Computed values

Within DD-RSH-CAM, a vacancy on the oxygen sublattice in brownmillerite-type dicalcium aluminate (Wyckoff 8c, x = 0.01, y = 0.75, z = 0.24) (remark: further charges may be stable) is found to have a transition level ε(2+/1+) measured from the VBM of 4.33 eV, a transition level ε(2+/1+) measured down from the CBM of 2.81 eV, a transition level ε(1+/0) measured from the VBM of 5.07 eV and a transition level ε(1+/0) measured down from the CBM of 2.07 eV.
Ta6Mg3O11 (P-3m1, trigonal) was studied in r2SCAN meta-GGA, where its volume per atom equals 11.8 A^3/atom.
Within HSE06 hybrid DFT, a europium-on-barium substitution in Ba3NF3 (P2_1/m, monoclinic) (Wyck. 2e, frac. coords [0.08, 0.25, 0.37]) is found to have a transition level ε(1+/0) measured from the VBM of 1.38 eV and a transition level ε(1+/0) measured down from the CBM of 0.89 eV.
Within r2SCAN meta-GGA, a Ni7Fe(111) slab (Fm-3m, cubic) (outermost layer FeNi3, subsurface 4 Ni) is found to have a workfunction of 5.07 eV.